Calculated properties

| Crystal | Case | Theory | Remark | Greatest depth of the Xe (below the host's highest atom, negative above it) [Å] | Closest approach of the projectile to any Pt atom [Å] | Greatest recoil energy of any of the slab's Pt atoms [eV] |
|---|---|---|---|---|---|---|
| clean (111)-oriented platinum surface | one impact of a neutral 6.8 eV Xe atom, incident at 30° from the normal, on a line that passes 1.53 Å from Pt at the top and 1.72 Å from Pt at the top, slab at 0 K | r²SCAN molecular dynamics | one trajectory, not a mean | -1.71 | 2.20 | 1.44 |